Within DFT-PBEsol, a single Si adatom on α-quartz SiO2(0001) with 9.7 geminal silanols per nm² (remark: the same calculation in r2SCAN+rVV10 missed its lab check on barriers; the adatom is only metastable, as it can react with the surface) is found to have an E_d (hopping, easiest direction) of 0.768 eV.

Within RPBE, Rh/Zr(0001) (single adatom) (remark: the same calculation in r2SCAN+rVV10 missed its lab check on barriers; the adatom is metastable, as it's lower once it enters or rearranges the surface; the program warned about an electronic state; the slab's magnetism may be an artefact) is found to have an E_d (hopping, easiest direction) of 0.351 eV.

Within r2SCAN+rVV10, one nickel atom adsorbed on a 1T-phase HfSe2 monolayer (remark: this method missed its lab check on barriers) is found to have an E_d (hopping, easiest direction) of 0.965 eV.

Within RPBE, a single In adatom on Hf(0001) (remark: the same calculation in r2SCAN+rVV10 missed its lab check on barriers; the slab's magnetism may be an artefact) is found to have an E_d (hopping, easiest direction) of 0.109 eV.